DFT results

Task: estimate the DFT (PBEsol) result for a Se_{As} center in Cs₂In₂As₂O [C2/m] (on 1 of 8 sublattice sites).
Answer: calculated maximum gap around the Fermi energy 0.779 eV and calculated HOMO-LUMO energy gap ΔEHL 0.000 eV

Q: What does MS-PBEl give for an As_{Ga}⁰ center in RaGaAs [P3m1] (27-site supercell)?
A: The calculated maximum gap around the Fermi energy is 0.292 eV and the calculated HOMO-LUMO energy gap ΔEHL is 0.292 eV.